{"compound": "ordered BaMg1.5Zn0.5", "space_group": "R-3m", "method": "r2SCAN", "density of states within about 0.4 eV of the Fermi energy [states/eV per atom]": 0.885}